Simulation summary

compound	space group	system	theory	density of electronic states g(E) within roughly 0.4 eV on either side of the Fermi level [states/eV per atom]
rhombohedral InGaNAs	R3m	C_{N} center, x_C = 14.3%	PBE	0.254